Crystal; Symmetry; System; Functional; Mo displacement from the ideal lattice site [Å]
bixbyite In2O3; Ia-3; Mo on In's site, C2-symmetric In site, charge +2, 1 unpaired electron; r²SCAN; 0.05